Simulation summary

compound & space group & case & functional & result \\
\hline
tetragonal PbCdSn$_2$Se$_4$ & I4/mmm, no. 139 & - & AM05 & density of states within about 0.2 eV of the Fermi energy 0.063 states/eV per atom \\
tetragonal In$_5$NAs$_4$ & I4/mmm, no. 139 & - & PBEsol & density of states within about 0.2 eV of the Fermi energy 0.460 states/eV per atom \\
hexagonal NiAuPd$_3$Al & P-6m2, no. 187 & - & PBEsol & density of states within about 0.2 eV of the Fermi energy 0.495 states/eV per atom \\
rhombohedral BaSrRhGe & R3m, no. 160 & - & LDA & density of states within about 0.2 eV of the Fermi energy 0.896 states/eV per atom; ⟨v$_F$⟩ 2.956 10⁵ m/s \\
rhombohedral Sc$_2$Rh$_4$ZnAl & R-3m, no. 166 & on the lattice of Sc2Rh4ZnSn & r2SCAN+rVV10 & density of states within about 0.2 eV of the Fermi energy 0.319 states/eV per atom \\
hexagonal Ta$_4$ZnGaC$_2$ & P-6m2, no. 187 & - & r2SCAN & density of states within about 0.2 eV of the Fermi energy 0.339 states/eV per atom \\
tetragonal Cu$_2$NiSn & P4/mmm, no. 123 & - & r2SCAN & density of states within about 0.2 eV of the Fermi energy 0.416 states/eV per atom; ⟨v$_F$⟩ 7.477 10⁵ m/s \\
orthorhombic Ti$_2$Ni$_3$ & Cmcm, no. 63 & +3% uniaxial strain along [100] & SG4 & density of states within about 0.2 eV of the Fermi energy 0.805 states/eV per atom; strain energy E$_s$ 6.744 meV/atom; σ (uniaxial, tension positive) 5.821 GPa \\
Y4AgAuZn2 & Pmm2 & - & r2SCAN+rVV10 & density of states within about 0.2 eV of the Fermi energy 0.631 states/eV per atom \\
PtAlIn & P4/nmm & - & vdW-DF-cx & density of states within about 0.2 eV of the Fermi energy 0.381 states/eV per atom \\
orthorhombic SrRhCoSnSi & Imm2, no. 44 & - & vdW-DF2 & density of states within about 0.2 eV of the Fermi energy 0.429 states/eV per atom \\
monoclinic Ba$_4$SiGe$_3$ & Cm, no. 8 & - & rMS-RPBEl & density of states within about 0.2 eV of the Fermi energy 0.290 states/eV per atom \\
monoclinic YAg$_5$ & C2/m, no. 12 & on the lattice of ScAg5 & r2SCAN & density of states within about 0.2 eV of the Fermi energy 0.420 states/eV per atom; G$_{VRH}$ 26.87 GPa; Hill-averaged Young's modulus 75.04 GPa; VRH Poisson's ratio 0.396; longitudinal sound velocity v$_l$ (polycrystalline) 4.012 km s⁻¹; transverse wave speed c$_T$ in a polycrystalline solid 1.663 km s⁻¹ \\
hexagonal TiPtSn & P6$_3$/mmc, no. 194 & on the lattice of TiPtAl & LAK & density of states within about 0.2 eV of the Fermi energy 0.659 states/eV per atom \\
GeC & P3m1 & -3% biaxial strain in the (0001) plane & LDA & density of states within about 0.2 eV of the Fermi energy 0.181 states/eV per atom \\
rhombohedral SrCa$_6$ & R-3, no. 148 & - & HSEsol & density of states within about 0.2 eV of the Fermi energy 1.115 states/eV per atom \\
tetragonal AgCuBi & I4/mmm, no. 139 & - & SCAN+rVV10 & density of states within about 0.2 eV of the Fermi energy 0.413 states/eV per atom \\
tetragonal ThFe$_2$Si$_2$ & I4/mmm, no. 139 & -3.6% uniaxial strain along [100], other dimensions held & r2SCAN & density of states within about 0.2 eV of the Fermi energy 0.597 states/eV per atom; strain energy E$_s$ 18.83 meV/atom; σ (uniaxial, tension positive) -10.93 GPa \\
Ni2Cu2Al3 & I4mm & - & r2SCAN+rVV10 & density of states within about 0.2 eV of the Fermi energy 0.328 states/eV per atom \\
tetragonal GdPd$_2$Si$_2$ & I4/mmm, no. 139 & -4.5% uniaxial strain along [001] & HSE03 & density of states within about 0.2 eV of the Fermi energy 0.339 states/eV per atom; spin polarization ratio near the Fermi energy -1.77 %; maximum atom-resolved spin moment 7.107 μB \\
orthorhombic Pd$_2$Pt$_6$In & Imm2, no. 44 & - & r2SCAN & density of states within about 0.2 eV of the Fermi energy 0.980 states/eV per atom \\
tetragonal LiTiSn$_2$O$_6$ & I4/m, no. 87 & - & HSE06 & density of states within about 0.2 eV of the Fermi energy 0.173 states/eV per atom \\
hexagonal La$_2$PtAs$_2$ & P6$_3$/mmc, no. 194 & -1.5% biaxial strain in the (0001) plane & r2SCAN & density of states within about 0.2 eV of the Fermi energy 0.219 states/eV per atom; strain energy E$_s$ 7.551 meV/atom; half-trace of the in-plane stress tensor (compression negative) -2.935 GPa \\
rhombohedral Mg$_3$Ni$_2$In$_2$ & R-3m, no. 166 & - & PBEsol & density of states within about 0.2 eV of the Fermi energy 0.327 states/eV per atom; G$_{VRH}$ 31.70 GPa; Hill-averaged Young's modulus 83.51 GPa; second-order elastic constant C$_{11}$ 142.2 GPa; second-order elastic constant C$_{12}$ 93.37 GPa; second-order elastic constant C$_{13}$ 31.66 GPa \\